formula & system & functional & remark & activation barrier (from the adsorbed state) [eV] & transition-state energy (relative to the separated reactants) [eV] \\
\hline
monoclinic HfO$_{2}$(001) (aminated, bridging NH$_{2}$: 3.8 nm⁻², bridging OH: 3.8 nm⁻²) & reaction O-H* + MoOCl4 → O-MoOCl3* + HCl, surface cell area 1.06 nm² & rev-vdW-DF2//r2SCAN+rVV10 & r2SCAN+rVV10 missed its lab check on barriers; a higher saddle may lie on the way; an unconfirmed saddle; the slab has a lower form & 0.24 & -0.72 \\